Calculated properties

At the G0W0@ωB97X-D3(BJ)//ωB97X-D3(BJ) level, gaseous CHI (name: iodomethylene) (remark: a ground state's spin is unsure) shows a binding energy of occupied level 1 (counted from the highest, with levels of like energy grouped) of 9.2 eV, a binding energy of occupied level 2 (counted from the highest, with levels of like energy grouped) of 11.3 eV, a binding energy of occupied level 3 (counted from the highest, with levels of like energy grouped) of 11.3 eV, a binding energy of occupied level 4 (counted from the highest, with levels of like energy grouped) of 13.9 eV and a binding energy of occupied level 5 (counted from the highest, with levels of like energy grouped) of 19.7 eV.